Calculated properties

With r2SCAN meta-GGA, we obtain for La_Ga in CuAu-I Ga0.5Al0.5As (chemically ordered alloy) (remark: this charge state isn't settled) a La–As nearest-neighbour bond length for charge 0 of 2.80 Å and a magnitude of the La displacement from its lattice site for defect charge 0 of 0.91 Å.